We ran LDA on MnFeSeTe (Pmm2) and found that its DOS within ~0.2 eV of EF is 0.692 states/eV per atom, its Fermi velocity averaged over the Fermi surface is 2.969 10⁵ m/s, its electron spin polarization in an energy window around EF is 7.49 % and its largest on-site spin moment is 1.924 μB.
We ran LDA on copper(II) sulfide (CuS) (P4_2/mmc) (at 20 gigapascals) (remark: doubtful) and found that its DOS within ~0.2 eV of EF is 0.349 states/eV per atom.
We ran LDA on Ni (Fm-3m) and found that its DOS within ~0.2 eV of EF is 1.787 states/eV per atom, its Fermi velocity averaged over the Fermi surface is 2.679 10⁵ m/s, its electron spin polarization in an energy window around EF is -79.10 % and its largest on-site spin moment is 0.629 μB. Experimentally, it has an ordered moment of 0.6 μB (fcc, for Ni, 0 K, neutron diffraction).
When Au2CuInSn4 (P2/m) is calculated with PBEsol, the DOS within ~0.2 eV of EF is 0.413 states/eV per atom.
We ran rSCAN on Co3InN (Pm-3m) (uniaxial strain ∥ [111]: +2%) and found that its DOS within ~0.2 eV of EF is 0.359 states/eV per atom, its electron spin polarization in an energy window around EF is -48.64 % and its largest on-site spin moment is 1.127 μB.
When CuPt-ordered Ga2AsSb (R3m) (at 3 GPa) is calculated with PBEsol, the DOS within ~0.2 eV of EF is 0.021 states/eV per atom.
We ran LDA on BaRu2SnO6 (P4/mmm) (at 8 gigapascals) (remark: doubtful: the k-mesh, or the interpolation on it, may be too coarse) and found that its DOS within ~0.2 eV of EF is 0.719 states/eV per atom.
We ran optB88-vdW on PbHgTe2 (R-3m) (at 1 gigapascals) and found that its DOS within ~0.2 eV of EF is 0.365 states/eV per atom and its Fermi velocity averaged over the Fermi surface is 6.479 10⁵ m/s.
When ZrSi3 (I4/mmm) is calculated with PBE, the DOS within ~0.2 eV of EF is 0.495 states/eV per atom.
We ran PBEsol on As3Se2S (P-3m1) and found that its DOS within ~0.2 eV of EF is 0.544 states/eV per atom.
When TiVO4 (I-4m2) (-0.75% biaxial strain in the (001) plane) is calculated with LDA, the DOS within ~0.2 eV of EF is 0.515 states/eV per atom, the electron spin polarization in an energy window around EF is 81.92 %, the largest on-site spin moment is 0.762 μB, the energy difference ΔE with respect to the unstrained lattice is 1.263 meV atom⁻¹ and the average in-plane stress (σxx + σyy)/2 (tensile > 0) is -2.313 GPa.
When V2ZrTiN4 (Pmm2) is calculated with r2SCAN, the DOS within ~0.2 eV of EF is 0.590 states/eV per atom.
When TaGa (P4/mmm) is calculated with PW91, the DOS within ~0.2 eV of EF is 0.430 states/eV per atom and the Fermi velocity averaged over the Fermi surface is 6.141 10⁵ m/s.
When WTi3Si4 (Pm) is calculated with PBE, the DOS within ~0.2 eV of EF is 0.583 states/eV per atom.
When Mo5Cr2 (Fmmm) (biaxially strained by +2% in the (001) plane, cell otherwise fixed) is calculated with revPBE, the DOS within ~0.2 eV of EF is 0.758 states/eV per atom.
We ran PBE+D2 on CoCu2 (P-3m1) and found that its DOS within ~0.2 eV of EF is 0.765 states/eV per atom, its Fermi velocity averaged over the Fermi surface is 3.976 10⁵ m/s, its electron spin polarization in an energy window around EF is -57.51 % and its largest on-site spin moment is 1.611 μB.
We ran PBEsol on BiO2 (P42/mnm) (+1.2% uniaxial strain along [001]) and found that its DOS within ~0.2 eV of EF is 0.371 states/eV per atom, its energy difference ΔE with respect to the unstrained lattice is 0.950 meV atom⁻¹ and its uniaxial stress (tension positive) is 1.974 GPa.
When Ni3Cu3Sn2 (Pm) (at 10 gigapascals) is calculated with rSCAN, the DOS within ~0.2 eV of EF is 0.416 states/eV per atom.
When fcc tungsten is calculated with rSCAN, the DOS within ~0.2 eV of EF is 1.269 states/eV per atom and the Fermi velocity averaged over the Fermi surface is 4.878 10⁵ m/s.
We ran PBEsol on TiNbCo4 (F-43m) (+3% isotropic strain within the (110) plane) and found that its DOS within ~0.2 eV of EF is 1.621 states/eV per atom, its energy difference ΔE with respect to the unstrained lattice is 28.31 meV atom⁻¹ and its average in-plane stress (σxx + σyy)/2 (tensile > 0) is 12.16 GPa.
We ran WC on TaB (Fm-3m) (on the lattice of TaC) and found that its DOS within ~0.2 eV of EF is 0.170 states/eV per atom and its Fermi velocity averaged over the Fermi surface is 6.904 10⁵ m/s.
When IrPtGe2 (Pmc2_1) is calculated with r2SCAN, the DOS within ~0.2 eV of EF is 0.151 states/eV per atom.
We ran revTPSS on B2 NiGa (Pm-3m) (-3% biaxial strain in the (110) plane) and found that its DOS within ~0.2 eV of EF is 0.404 states/eV per atom, its Fermi velocity averaged over the Fermi surface is 7.483 10⁵ m/s, its energy difference ΔE with respect to the unstrained lattice is 24.00 meV atom⁻¹ and its average in-plane stress (σxx + σyy)/2 (tensile > 0) is -11.43 GPa.
We ran PBE on LaYFe2O6 (P4/mmm) and found that its DOS within ~0.2 eV of EF is 0.486 states/eV per atom, its electron spin polarization in an energy window around EF is -60.36 % and its largest on-site spin moment is 2.427 μB.
We ran AM05 on delta′-niobium nitride (P6_3/mmc) (uniaxial strain ∥ [1-100]: +1.6%) and found that its DOS within ~0.2 eV of EF is 0.306 states/eV per atom and its Fermi velocity averaged over the Fermi surface is 4.161 10⁵ m/s.
When CoFe (Pm-3m) (-2% uniaxial strain along [111]) is calculated with WC, the DOS within ~0.2 eV of EF is 0.755 states/eV per atom, the electron spin polarization in an energy window around EF is -64.55 % and the largest on-site spin moment is 2.691 μB. As measured, unstrained CoFe (Pm-3m) has an ordered moment of 2.9 μB (for Fe).
When IrCoGeSi (P21) (-2% uniaxial strain along [001]) is calculated with r2SCAN (remark: doubtful: the average over energy may be far from the value at the Fermi level itself, and can even change the other way), the DOS within ~0.2 eV of EF is 0.308 states/eV per atom.
When TiTaSiGe (Pmm2) (uniaxial strain ∥ [010]: +1%) is calculated with r2SCAN+rVV10, the DOS within ~0.2 eV of EF is 0.483 states/eV per atom.
When Zn2Si2S3Te3 (C2/m) ([001]–[010] shear strain: +3%) is calculated with PBE, the DOS within ~0.2 eV of EF is 0.287 states/eV per atom, the energy difference ΔE with respect to the unstrained lattice is 1.071 meV atom⁻¹ and the stress in shear is 0.491 GPa.
When Sr2HfRuO6 (P4/mmm) (at 10 gigapascals) is calculated with MS2, the DOS within ~0.2 eV of EF is 0.423 states/eV per atom.
We ran r2SCAN on WMoGe2Si2 (Cm) (+2.4% biaxial strain in the (010) plane) and found that its DOS within ~0.2 eV of EF is 0.149 states/eV per atom, its energy difference ΔE with respect to the unstrained lattice is 22.15 meV atom⁻¹ and its average in-plane stress (σxx + σyy)/2 (tensile > 0) is 9.943 GPa.
We ran LDA on ScZn5 (P6/mmm) and found that its DOS within ~0.2 eV of EF is 0.392 states/eV per atom.